Calculated properties

V_Si(H)_4 complex in the near-interface region of Si₃N₄ on Si(001), 1.2 Å into the Si from interface 1 | r²SCAN (remark: one site in one model; the defect moves or rebonds away from this site; includes a wider rearrangement of the stack; not checked against measurements) | binding energy against dissociation into 4 free H atoms (positive = bound), with charge +1 conserved: 12.42 eV
Si vacancy with added 4 H near the interface of SiO2 on the polar faces of 4H-SiC, 0.7 Å into the 4H-SiC from interface 1, the Si face, (0001), of 4H-SiC against SiO2 | r²SCAN (remark: one site in one model; the defect moves or rebonds away from this site; includes a wider rearrangement of the stack; its depth differs with its charge; not checked against measurements) | binding energy against dissociation into 4 free H atoms (positive = bound), with charge +1 conserved: 10.21 eV